O2Sr (#62) / r2SCAN+rVV10 / net spin moment 0.00 μB per atom